Simulation summary

With rev-vdW-DF2//r²SCAN+rVV10, we obtain for the reaction Ru(tmm)(CO)3 → Ru(tmm)(CO)2* + CO (Ru(tmm)(CO)3 = tricarbonyl(trimethylenemethane)ruthenium) on amorphous Si3N4 with 4.3 NH2 and 4.3 NH per nm² (1.16 nm² cell) (remark: r2SCAN+rVV10 missed its lab check on barriers; its edge-sharing tetrahedra may be unusually reactive; one patch of a glass that a learned potential made; the slab has a lower form) an activation barrier (from the adsorbed state) of 1.56 eV and a transition-state energy (relative to the separated reactants) of 0.98 eV. With binary-encounter-Bethe (BEB) theory on Hartree-Fock orbitals with an ωB97M-V threshold, we obtain for gaseous AsOCl (name: chlorooxoarsenic) (remark: not checked against measurements) a peak total electron-impact ionization cross section of 7.54 Å² and an electron energy at the peak of the ionization cross section of 76 eV. With PBEsol ΔSCF on r²SCAN+rVV10 geometries, we obtain for an N atom (in C4H12N2Sn; bonded to 2 C and Sn) of the adsorbed product of the step O-H* + O-Sn(NMe2)3* → (O)2Sn(NMe2)2* + HNMe2 (earlier: Sn(NMe2)4 binds at O-H and loses NMe2 as HNMe2) on amorphous SiO2 surface at a coverage of 4.1 OH per nm² (coverage 0.69 per nm²) (remark: its lab check passed, but had no case like this; one small patch, and a learned potential made the glass; the surface is metastable, as it has a lower form; the product may have lower forms) a core-level N 1s binding energy (from the vacuum level of the adsorbate-free surface, calibrated to one measured line) of 404.45 eV. With PBEsol ΔSCF on r²SCAN+rVV10 geometries, we obtain for an F atom (bonded to Mo; F-Mo 1.82 Å; one of 4 alike) of intact adsorbed MoF6 on amorphous Al2O3 with 7.2 F per nm² (coverage 0.90 per nm²) (remark: its lab check passed, but had no case like this; one small patch, and a learned potential made the glass; the surface is metastable, as it has a lower form; at best metastable, as a reacted form is lower; less sure, as electrons probably drifted into a level that the hole pulls down) a core-level F 1s binding energy (from the vacuum level of the adsorbate-free surface, calibrated to one measured line) of 692.86 eV. Calculations on the reaction Si-O + HF → Si-F + H-O of one molecule with one Si-O bond in amorphous SiOCN network in which 11% of the atoms are hydrogen (simulation cell Si40O40N18C10H14) (at one 1.65 Å bond picked for a low transition state, with the attacked Si bonded to 1 O, 2 N and 1 C, and the leaving O to 2 Si at an angle of 121° to the bond) with PBE0-D3(BJ) on r²SCAN+rVV10 geometries (remark: the glass is a bond-switching model; the highest of 2 saddles) yield a calculated gap of the cell at Γ (at the transition state) of 6.03 eV. Calculations on an O atom (bonded to 2 Ga and 2 Zn at 1.89 to 2.05 Å) in amorphous 2:1:1 indium-gallium-zinc oxide (defect-free, quenched sample 4) with r2SCAN (remark: such values missed their lab check; a learned potential made the glass; the sign means little, as η is near 1) yield a quadrupole coupling C_Q of ¹⁷O of -2.77 MHz and a field-gradient asymmetry η of 0.97. Calculations on a free-standing 1.17 nm thick (110) film of Ta (space group Im-3m) (5 atomic layers, with 6.5 N atoms/nm² adsorbed in an ordered layer on the top face) with r2SCAN (remark: this method missed its lab check on elements' work functions) yield a work function (mean of the top and bottom faces) of 4.74 eV. With LDA on r²SCAN+rVV10 geometries, we obtain for Si in place of Hf paired with a vacancy of O at the 180° domain wall on (010) in polar orthorhombic (Pca21) Hf0.5Zr0.5O2 (with the tetragonal pattern kept and the polar layers in register, cations ordered in planes that alternate along c, charge 0, defect at (0, 0, 0) and (0.25, -0.25, 0.25) of the non-polar parent's cell, 3-fold O site, one defect per 53 Å² of wall, wall moving with oxygen staying in its cation tetrahedron) (remark: not checked against measurements; the defect partly reverses its neighbours; the wall slides freely from some places; only estimated from the clean wall's barrier) a highest overall climb for the wall to pass the defect (easier direction) of 1.158 eV and a highest overall climb for the wall to pass the defect (harder direction) of 1.234 eV. With HISS, we obtain for oxygen-site bromine in m-HfO2 (on the O site with 3 Hf neighbours at a mean 2.08 Å, net spin 0 μB at charge +1 and 1 μB at charge 0) (remark: such values missed their lab check) a vertical photoionization energy (electron release from charge 0) of 1.67 eV. With a collision-limit estimate on ωB97M-V//PBE0-D3(BJ), we obtain for the gas-phase reaction BH3(PH3) → BH3 + PH3 (remark: not checked against measurements) a log10 of an upper bound on the high-pressure rate constant in s⁻¹ (200 °C) of 7.0, a log10 of an upper bound on the high-pressure rate constant in s⁻¹ (300 °C) of 8.7 and a log10 of an upper bound on the high-pressure rate constant in s⁻¹ (400 °C) of 9.9. Calculations on the gas-phase dissociation AlCl3(NCMe) → AlCl3 + MeCN (NCMe: acetonitrile) with B2GP-PLYP-D3(BJ)//ωB97X-D3(BJ) (remark: not checked against measurements) yield a bond dissociation energy at 0 K of 1.27 eV. Calculations on dissociation of adsorbed HCl into Cl* and H* on Rh(111) at a Cl precoverage of 7.0 nm⁻² (1.01 nm² cell) with rev-vdW-DF2 (remark: this method missed its lab check on clean surfaces' barriers) yield an activation barrier from the adsorbed reactant of 0.41 eV and a reverse activation barrier from the separately adsorbed products of 0.72 eV.